rhombohedral InScO3 (No. 161), biaxially strained by -4.5% in the (0001) plane, cell otherwise fixed by PBE0 → calculated smallest direct gap 5.552 eV